Relaxed structures from a DFT study of interstitial H at the As core of the Lomer edge dislocation in GaAs (F-43m)

They can include metastable forms and reference structures, such as a clean host or a free molecule. Learned potentials proposed many of the starting structures, and made any amorphous part.

The defect in the dipole's cell (As280Ga280H, charge -3), relaxed in r2SCAN:
561
Lattice="19.9079 -20.1493 -2.0116 19.9108 20.1493 1.9971 0 0 16.0337" pbc="T T T"
Ga 19.958 -17.992 -0.003
As 22.056 -16.56 -0.011
As 18.123 -16.453 -0.017
Ga 24.438 -12.291 -0.011
Ga 20.458 -12.233 -0.01
Ga 16.549 -12.143 -0.006
Ga 12.632 -11.981 -0.005
As 26.513 -10.902 -0.012
As 18.536 -10.751 -0.008
As 22.469 -10.803 -0.009
As 10.615 -10.673 -0.005
As 14.64 -10.678 -0.006
Ga 8.629 -6.673 -0.003
Ga 12.6 -6.674 -0.005
Ga 16.505 -6.562 -0.006
Ga 20.382 -6.472 -0.008
Ga 24.397 -6.469 -0.012
Ga 28.471 -6.428 -0.027
Ga 32.563 -6.414 -0.016
As 10.615 -5.363 -0.004
As 6.723 -5.222 -0.003
As 14.507 -5.224 -0.006
As 18.364 -5.036 -0.007
As 22.331 -5.027 -0.01
As 26.372 -4.988 -0.011
As 34.67 -4.98 -0.012
As 30.501 -4.945 -0.047
Ga 9.399 -1.238 -0.004
Ga 11.835 -1.239 -0.004
Ga 5.545 -0.82 -0.002
Ga 15.687 -0.821 -0.006
Ga 1.523 -0.733 0.003
Ga 19.704 -0.737 -0.008
Ga 23.748 -0.698 -0.005
Ga 37.285 -0.689 -0.006
Ga 27.795 -0.636 -0.012
Ga 33.241 -0.628 -0.004
Ga 30.504 -3.452 1.93
As 32.729 -2.13 1.903
As 19.559 -19.391 1.995
Ga 18.325 -15.065 1.997
Ga 22.266 -15.138 1.994
As 24.353 -13.741 1.994
As 20.354 -13.645 1.997
As 16.478 -13.519 1.997
Ga 18.539 -9.358 1.996
Ga 22.472 -9.359 1.996
Ga 26.507 -9.413 1.993
Ga 10.615 -9.332 2
Ga 14.63 -9.333 1.998
As 8.604 -8.016 2.001
As 12.625 -8.016 1.999
As 16.582 -7.932 1.998
As 20.48 -7.898 1.996
As 24.479 -7.93 1.995
As 28.505 -7.904 1.993
Ga 10.615 -4.03 2
Ga 6.838 -3.859 2.001
Ga 14.392 -3.862 1.999
Ga 18.174 -3.621 1.998
Ga 22.149 -3.592 1.995
Ga 26.246 -3.521 1.993
Ga 34.794 -3.516 2
As 8.791 -2.513 2
As 12.441 -2.516 1.999
As 5.112 -2.213 2.002
As 16.118 -2.215 1.998
As 20.06 -2.145 1.995
As 24.076 -2.119 1.999
As 36.955 -2.094 2.009
As 28.242 -2.043 1.973
Ga 8.187 1.907 2.001
Ga 13.054 1.907 1.999
Ga 4.06 2.103 2.003
Ga 17.185 2.1 1.997
Ga 21.203 2.148 2
Ga 25.115 2.206 2.009
Ga 32.297 2.645 1.986
Ga 28.787 2.69 1.994
As 10.622 3.098 2
As 6.248 3.465 2.002
As 14.996 3.464 1.998
As 19.104 3.583 2
As 23.062 3.659 1.997
As 26.761 3.939 1.991
As 34.31 3.927 1.986
As 30.555 4.254 1.997
Ga 8.605 7.707 2
Ga 12.635 7.708 2
Ga 16.709 7.857 2
Ga 20.688 7.913 1.996
Ga 24.591 8.011 1.996
Ga 28.513 8.164 1.995
As 10.618 9.225 2
As 14.633 9.247 2.002
As 18.677 9.346 1.997
As 22.604 9.402 1.996
As 26.504 9.469 1.995
Ga 24.635 13.59 1.995
Ga 16.739 13.687 1.998
Ga 20.753 13.686 1.999
As 18.803 15.133 2.003
As 22.776 15.115 1.996
Ga 36.015 2.24 2.067
Ga 19.958 -17.992 3.992
As 22.056 -16.559 3.999
As 18.123 -16.454 4.011
Ga 24.438 -12.291 3.998
Ga 20.458 -12.233 4.003
Ga 16.549 -12.143 3.999
Ga 12.632 -11.981 4.003
As 26.513 -10.903 3.997
As 18.536 -10.751 4.001
As 22.469 -10.803 4.002
As 10.615 -10.673 4.004
As 14.64 -10.678 4.003
Ga 8.629 -6.673 4.005
Ga 12.6 -6.674 4.003
Ga 16.505 -6.562 4.002
Ga 20.383 -6.472 4.001
Ga 24.401 -6.466 3.999
Ga 28.488 -6.404 3.998
Ga 32.546 -6.404 3.997
As 10.615 -5.363 4.004
As 6.723 -5.222 4.005
As 14.507 -5.224 4.003
As 18.364 -5.037 4.002
As 22.333 -5.026 3.999
As 26.375 -4.983 4.001
As 34.663 -4.987 3.993
As 30.513 -4.891 3.997
H 30.487 -1.533 3.997
Ga 9.401 -1.238 4.004
Ga 11.836 -1.24 4.004
Ga 32.019 -1.111 3.997
Ga 5.55 -0.82 4.006
Ga 15.688 -0.821 4.002
Ga 1.533 -0.727 4.008
Ga 19.708 -0.738 4
Ga 23.763 -0.69 4.002
Ga 27.915 -0.648 3.997
Ga 37.245 -0.602 3.992
As 7.752 0.527 4.005
As 13.487 0.525 4.003
As 3.683 0.7 4.008
As 17.563 0.697 4
As 21.603 0.746 4.002
As 25.65 0.824 3.997
As 35.394 0.914 3.995
As 31.792 1.31 3.995
As 29.291 1.386 4
Ga 10.621 4.624 4.004
Ga 6.41 4.908 4.006
Ga 14.833 4.907 4.002
Ga 18.887 5.006 4.003
Ga 22.835 5.067 3.999
Ga 26.677 5.304 3.999
Ga 34.37 5.293 3.994
Ga 30.535 5.562 3.997
As 8.589 6.202 4.005
As 12.653 6.203 4.004
As 16.799 6.404 4.004
As 20.802 6.493 4
As 24.661 6.636 4
As 28.523 6.827 3.998
As 32.539 6.837 3.996
Ga 10.617 10.734 4.003
Ga 14.635 10.738 4.007
Ga 18.669 10.793 4.001
Ga 22.601 10.797 4.001
Ga 26.512 10.816 3.999
As 12.633 12.245 4.005
As 16.662 12.222 4.002
As 24.56 12.219 3.999
As 20.659 12.256 4.001
Ga 22.963 16.532 4
Ga 18.972 16.577 4.008
As 21.077 18.009 4.004
Ga 36.014 2.24 5.923
As 19.541 -19.396 5.996
Ga 18.319 -15.066 6.014
Ga 22.263 -15.14 6.003
As 24.35 -13.743 6.003
As 20.35 -13.648 6.011
As 16.479 -13.514 6.007
Ga 18.538 -9.357 6.005
Ga 22.471 -9.359 6.006
Ga 26.507 -9.413 6
Ga 10.614 -9.332 6.008
Ga 14.63 -9.333 6.007
As 8.604 -8.016 6.009
As 12.625 -8.016 6.007
As 16.582 -7.931 6.007
As 20.479 -7.898 6.005
As 24.479 -7.929 6.003
As 28.505 -7.905 6.002
Ga 10.615 -4.03 6.008
Ga 6.838 -3.859 6.009
Ga 14.392 -3.861 6.007
Ga 18.174 -3.621 6.006
Ga 22.15 -3.591 6.003
Ga 26.246 -3.521 6.007
Ga 34.794 -3.516 5.987
As 8.791 -2.513 6.008
As 12.441 -2.516 6.008
As 5.112 -2.213 6.009
As 16.118 -2.215 6.006
As 20.061 -2.144 6.004
As 24.077 -2.119 6.005
As 36.955 -2.094 5.975
As 28.242 -2.043 6.021
Ga 8.187 1.908 6.009
Ga 13.054 1.907 6.007
Ga 4.061 2.103 6.011
Ga 17.185 2.1 6.004
Ga 21.203 2.148 6.005
Ga 25.116 2.206 5.987
Ga 32.297 2.646 6.002
Ga 28.787 2.69 6.006
As 10.622 3.097 6.008
As 6.248 3.465 6.01
As 14.996 3.464 6.006
As 19.104 3.583 6.008
As 23.062 3.659 6.001
As 26.761 3.939 6.008
As 34.31 3.927 6.003
As 30.555 4.254 5.997
Ga 8.605 7.707 6.009
Ga 12.634 7.709 6.008
Ga 16.709 7.857 6.008
Ga 20.688 7.913 6.003
Ga 24.591 8.011 6.004
Ga 28.513 8.164 6
As 10.618 9.227 6.008
As 14.633 9.246 6.009
As 18.677 9.346 6.004
As 22.604 9.402 6.005
As 26.504 9.469 6.002
Ga 24.635 13.591 6.003
Ga 16.738 13.687 6.006
Ga 20.753 13.684 6.005
As 18.802 15.13 6.006
As 22.775 15.115 6.004
Ga 30.504 -3.452 6.064
As 32.73 -2.131 6.09
Ga 19.939 -18.001 8.002
As 22.039 -16.565 8.005
As 18.08 -16.489 8.007
Ga 24.436 -12.291 8.007
Ga 20.456 -12.234 8.013
Ga 16.548 -12.14 8.01
Ga 12.631 -11.981 8.013
As 26.512 -10.903 8.005
As 22.467 -10.803 8.011
As 10.615 -10.673 8.013
As 14.638 -10.676 8.012
As 18.536 -10.75 8.01
Ga 8.629 -6.673 8.013
Ga 12.6 -6.673 8.011
Ga 16.505 -6.56 8.01
Ga 20.382 -6.471 8.009
Ga 24.397 -6.468 8.008
Ga 28.471 -6.428 8.022
Ga 32.563 -6.414 8.009
As 10.614 -5.363 8.012
As 6.723 -5.222 8.013
As 14.507 -5.224 8.011
As 18.364 -5.035 8.01
As 22.332 -5.026 8.007
As 26.373 -4.988 8.012
As 34.671 -4.98 7.999
As 30.501 -4.946 8.042
Ga 9.399 -1.237 8.012
Ga 11.835 -1.239 8.012
Ga 5.545 -0.82 8.013
Ga 15.687 -0.821 8.011
Ga 1.523 -0.733 8.012
Ga 19.704 -0.737 8.008
Ga 23.748 -0.698 8.01
Ga 37.285 -0.689 7.99
Ga 27.795 -0.636 8.006
Ga 33.241 -0.627 7.997
As 7.748 0.527 8.013
As 13.486 0.526 8.011
As 3.673 0.699 8.014
As 17.56 0.697 8.008
As 21.598 0.747 8.011
As 25.616 0.843 8.003
As 35.437 0.869 7.961
As 29.273 1.335 8.003
As 31.763 1.331 8.006
Ga 10.62 4.624 8.013
Ga 6.408 4.907 8.015
Ga 14.832 4.907 8.01
Ga 18.887 5.006 8.011
Ga 22.835 5.068 8.004
Ga 26.674 5.306 8.011
Ga 34.375 5.3 7.998
Ga 30.536 5.561 7.997
As 8.587 6.202 8.013
As 12.652 6.203 8.012
As 16.798 6.404 8.012
As 20.802 6.493 8.007
As 24.66 6.637 8.01
As 28.523 6.827 8.003
As 32.538 6.838 8.006
Ga 10.617 10.734 8.014
Ga 14.635 10.738 8.012
Ga 18.67 10.792 8.009
Ga 22.601 10.797 8.009
Ga 26.512 10.816 8.006
As 12.633 12.245 8.012
As 16.662 12.222 8.01
As 24.56 12.219 8.007
As 20.659 12.256 8.008
Ga 22.963 16.531 8.008
Ga 18.972 16.577 8.004
As 21.077 18.009 8.006
As 19.545 -19.398 10.011
Ga 18.301 -15.086 10.014
Ga 22.255 -15.144 10.01
As 20.337 -13.659 10.013
As 24.344 -13.747 10.009
As 16.476 -13.516 10.013
Ga 18.538 -9.355 10.013
Ga 22.471 -9.358 10.013
Ga 26.502 -9.42 10.013
Ga 10.614 -9.331 10.017
Ga 14.629 -9.33 10.015
As 8.604 -8.015 10.018
As 12.624 -8.015 10.016
As 16.582 -7.929 10.015
As 20.479 -7.897 10.013
As 24.479 -7.93 10.012
As 28.5 -7.918 10.02
Ga 10.616 -4.03 10.017
Ga 6.84 -3.859 10.018
Ga 14.392 -3.861 10.015
Ga 18.172 -3.62 10.014
Ga 22.146 -3.592 10.012
Ga 26.243 -3.521 10.014
Ga 34.811 -3.518 10.005
Ga 30.524 -3.386 10.011
As 8.791 -2.513 10.016
As 12.441 -2.515 10.017
As 5.114 -2.213 10.018
As 16.117 -2.214 10.015
As 20.058 -2.143 10.013
As 24.073 -2.121 10.016
As 36.977 -2.111 10.001
As 28.224 -2.013 10.012
As 32.83 -2.014 10.008
Ga 8.182 1.907 10.017
Ga 13.052 1.907 10.016
Ga 4.049 2.1 10.019
Ga 17.183 2.1 10.012
Ga 21.199 2.147 10.015
Ga 25.103 2.216 10.008
Ga 35.935 2.207 9.989
Ga 28.787 2.667 10.012
Ga 32.26 2.669 10.008
As 10.619 3.097 10.017
As 6.241 3.464 10.018
As 14.994 3.464 10.014
As 19.102 3.583 10.016
As 23.054 3.664 10.01
As 26.765 3.931 10.012
As 34.282 3.931 10.005
As 30.523 4.268 10.008
Ga 8.604 7.706 10.017
Ga 12.634 7.708 10.016
Ga 16.708 7.857 10.016
Ga 20.688 7.913 10.011
Ga 24.59 8.012 10.014
Ga 28.513 8.163 10.007
As 10.618 9.225 10.017
As 14.633 9.247 10.017
As 18.677 9.345 10.012
As 22.603 9.403 10.013
As 26.504 9.469 10.01
Ga 24.636 13.59 10.011
Ga 16.739 13.687 10.015
Ga 20.753 13.686 10.011
As 18.803 15.133 10.009
As 22.776 15.115 10.012
Ga 19.939 -18.001 12.021
As 22.04 -16.565 12.015
As 18.08 -16.488 12.02
Ga 24.433 -12.296 12.013
Ga 20.455 -12.235 12.013
Ga 16.548 -12.14 12.017
Ga 12.631 -11.981 12.019
As 26.508 -10.911 12.013
As 22.466 -10.804 12.014
As 10.614 -10.673 12.02
As 14.638 -10.676 12.018
As 18.536 -10.75 12.016
Ga 8.629 -6.673 12.022
Ga 12.6 -6.673 12.02
Ga 16.505 -6.56 12.019
Ga 20.383 -6.471 12.017
Ga 24.401 -6.467 12.015
Ga 28.491 -6.407 12.014
Ga 32.561 -6.408 12.013
As 10.615 -5.363 12.021
As 6.723 -5.222 12.022
As 14.507 -5.223 12.02
As 18.364 -5.035 12.019
As 22.333 -5.026 12.016
As 26.377 -4.985 12.018
As 34.673 -4.982 12.01
As 30.528 -4.894 12.014
Ga 9.398 -1.237 12.021
Ga 11.834 -1.239 12.021
Ga 5.545 -0.82 12.023
Ga 15.685 -0.821 12.019
Ga 1.527 -0.736 12.024
Ga 19.701 -0.737 12.017
Ga 23.745 -0.697 12.019
Ga 37.304 -0.694 12.009
Ga 27.785 -0.632 12.014
Ga 33.257 -0.631 12.013
As 7.747 0.526 12.022
As 13.485 0.526 12.02
As 3.672 0.698 12.024
As 17.558 0.698 12.017
As 21.595 0.747 12.02
As 25.609 0.848 12.015
As 35.438 0.847 12.012
As 29.276 1.33 12.017
As 31.768 1.33 12.011
Ga 10.619 4.624 12.021
Ga 6.404 4.906 12.022
Ga 14.832 4.906 12.019
Ga 18.886 5.006 12.02
Ga 22.833 5.07 12.016
Ga 26.676 5.301 12.017
Ga 34.373 5.298 12.011
Ga 30.525 5.565 12.014
As 8.585 6.2 12.021
As 12.652 6.202 12.02
As 16.798 6.404 12.02
As 20.8 6.495 12.016
As 24.661 6.635 12.017
As 28.516 6.833 12.014
As 32.534 6.834 12.013
Ga 10.619 10.729 12.022
Ga 14.638 10.734 12.022
Ga 18.672 10.791 12.017
Ga 22.6 10.799 12.016
Ga 26.513 10.814 12.015
As 12.638 12.24 12.024
As 16.664 12.221 12.019
As 24.561 12.218 12.015
As 20.659 12.258 12.016
Ga 22.969 16.53 12.016
Ga 18.993 16.563 12.017
As 21.083 18.009 12.016
As 19.54 -19.396 14.027
Ga 18.319 -15.066 14.014
Ga 22.262 -15.141 14.018
As 24.349 -13.744 14.018
As 20.35 -13.648 14.016
As 16.479 -13.514 14.02
Ga 18.538 -9.357 14.021
Ga 22.47 -9.36 14.019
Ga 26.502 -9.42 14.013
Ga 10.614 -9.332 14.025
Ga 14.63 -9.333 14.023
As 8.604 -8.016 14.026
As 12.625 -8.016 14.024
As 16.582 -7.931 14.023
As 20.479 -7.898 14.021
As 24.478 -7.932 14.018
As 28.5 -7.918 14.008
Ga 10.616 -4.03 14.025
Ga 6.84 -3.859 14.026
Ga 14.392 -3.861 14.024
Ga 18.172 -3.621 14.023
Ga 22.146 -3.592 14.02
Ga 26.243 -3.521 14.021
Ga 34.81 -3.519 14.016
Ga 30.524 -3.385 14.016
As 8.791 -2.513 14.025
As 12.441 -2.515 14.025
As 5.114 -2.213 14.027
As 16.117 -2.214 14.023
As 20.058 -2.143 14.021
As 24.073 -2.121 14.024
As 36.977 -2.111 14.016
As 28.224 -2.014 14.016
As 32.83 -2.013 14.019
Ga 8.182 1.907 14.026
Ga 13.052 1.907 14.024
Ga 4.049 2.1 14.029
Ga 17.182 2.101 14.022
Ga 21.199 2.148 14.024
Ga 25.103 2.216 14.022
Ga 35.935 2.207 14.035
Ga 28.787 2.667 14.023
Ga 32.26 2.669 14.013
As 10.618 3.097 14.025
As 6.24 3.464 14.027
As 14.994 3.464 14.023
As 19.101 3.583 14.025
As 23.054 3.665 14.021
As 26.765 3.931 14.021
As 34.282 3.932 14.017
As 30.523 4.268 14.02
Ga 8.604 7.704 14.025
Ga 12.635 7.706 14.025
Ga 16.71 7.856 14.025
Ga 20.689 7.913 14.021
Ga 24.59 8.013 14.02
Ga 28.513 8.163 14.022
As 10.619 9.222 14.025
As 14.635 9.245 14.026
As 18.678 9.345 14.022
As 22.603 9.404 14.021
As 26.504 9.469 14.021
Ga 24.637 13.59 14.02
Ga 16.742 13.685 14.023
Ga 20.756 13.683 14.022
As 18.807 15.129 14.023
As 22.777 15.115 14.02
As 7.748 0.526 16.031
As 13.486 0.526 16.029
As 3.673 0.699 16.034
As 17.56 0.697 16.025
As 21.598 0.747 16.029
As 25.616 0.843 16.026
As 29.274 1.335 16.031
As 31.763 1.331 16.016
Ga 10.62 4.624 16.029
Ga 6.407 4.907 16.03
Ga 14.832 4.906 16.028
Ga 18.886 5.006 16.029
Ga 22.835 5.068 16.027
Ga 26.674 5.306 16.022
Ga 34.375 5.3 16.025
Ga 30.536 5.561 16.03
As 8.587 6.201 16.03
As 12.653 6.202 16.029
As 16.798 6.404 16.03
As 20.802 6.494 16.026
As 24.659 6.638 16.024
As 28.523 6.827 16.026
As 32.538 6.838 16.02
Ga 10.619 10.729 16.028
Ga 14.638 10.734 16.029
Ga 18.671 10.792 16.026
Ga 22.601 10.798 16.026
Ga 26.512 10.816 16.024
As 12.638 12.24 16.027
As 16.663 12.221 16.027
As 24.56 12.219 16.024
As 20.659 12.257 16.028
Ga 22.969 16.53 16.025
Ga 18.993 16.563 16.029
As 21.083 18.009 16.028
As 35.437 0.87 16.063
